| Crystal | Case | Functional | Remark | Result |
|---|---|---|---|---|
| Mo/Si-terminated tetragonal MoSi2(110) with one Si atom 2.3 Å below the surface replaced by Ti | - | rev-vdW-DF2 | - | Δz of Ti from the topmost clean-surface atoms (positive outward) -2.18 angstrom; off-center displacement of Ti 0.09 angstrom; nearest Ti–Mo separation 2.53 angstrom; nearest Ti–Si separation 2.61 angstrom; Bader charge of the titanium atom 1.14 e; max. host atom displacement 0.15 angstrom |
| Ti in place of one Ni atom 1.7 Å below the Ni/Si-terminated NiSi(111) surface | axes b < a < c | rev-vdW-DF2 | - | Δz of Ti from the topmost clean-surface atoms (positive outward) -1.12 angstrom; off-center displacement of Ti 0.67 angstrom; nearest Ti–Ni separation 2.47 angstrom; nearest Ti–Si separation 2.51 angstrom; Bader charge of the titanium atom 1.15 e; max. host atom displacement 1.04 angstrom |
| Ti in place of one Ni atom 4.2 Å below the Al/Ni-terminated NiAl(110) surface | - | rev-vdW-DF2 | - | Δz of Ti from the topmost clean-surface atoms (positive outward) -4.05 angstrom; off-center displacement of Ti 0.11 angstrom; nearest Ti–Al separation 2.60 angstrom; nearest Ti–Ni separation 2.75 angstrom; Bader charge of the titanium atom 0.78 e; max. host atom displacement 0.23 angstrom |
| Ti in place of one Mo atom 4.1 Å below the Si-terminated Mo3Si(110) surface | - | rev-vdW-DF2 | - | Δz of Ti from the topmost clean-surface atoms (positive outward) -4.09 angstrom; off-center displacement of Ti 0.02 angstrom; nearest Ti–Mo separation 2.41 angstrom; nearest Ti–Si separation 2.72 angstrom; Bader charge of the titanium atom 1.06 e; max. host atom displacement 0.04 angstrom |
| Ti_Al point defect in the uppermost plane of the Al-terminated (110) facet of γ-TiAl | indices of the four-atom cell | rev-vdW-DF2 | - | Δz of Ti from the topmost clean-surface atoms (positive outward) 0.10 angstrom; off-center displacement of Ti 0.10 angstrom; nearest Ti–Al separation 2.79 angstrom; d_Ti–Ti (Ti atom to closest Ti) 2.79 angstrom; Bader charge of the titanium atom 0.34 e; max. host atom displacement 0.06 angstrom |
| Ti substituting for one Rh atom in the outermost plane of stepped Rh(211) | - | rev-vdW-DF2 | - | Δz of Ti from the topmost clean-surface atoms (positive outward) -0.05 angstrom; off-center displacement of Ti 0.11 angstrom; nearest Ti–Rh separation 2.50 angstrom; Bader charge of the titanium atom 1.26 e; max. host atom displacement 0.05 angstrom |
| substitutional Ti at a top-layer Al site of the Al/Sc-terminated Al3Sc(111) surface | - | rev-vdW-DF2 | not fully relaxed; magnetic, but relaxed without spin | Δz of Ti from the topmost clean-surface atoms (positive outward) -0.06 angstrom; off-center displacement of Ti 0.09 angstrom; nearest Ti–Al separation 2.88 angstrom; nearest Ti–Sc separation 2.90 angstrom; Bader charge of the titanium atom 0.53 e; max. host atom displacement 0.07 angstrom |
| Si-terminated TaSi2(10-12) slab with Ti substituted at one Si site 1.9 Å below the surface | - | rev-vdW-DF2 | - | Δz of Ti from the topmost clean-surface atoms (positive outward) -2.03 angstrom; off-center displacement of Ti 0.20 angstrom; nearest Ti–Si separation 2.62 angstrom; nearest Ti–Ta separation 2.63 angstrom; Bader charge of the titanium atom 0.98 e; max. host atom displacement 0.16 angstrom |